Task: estimate the PBEsol result for the cesium sodium iridium fluoride Cs2NaIrF6 (No. 225) (remark: without LO-TO splitting).
Answer: highest-frequency Γ mode without LO–TO splitting 534 cm⁻¹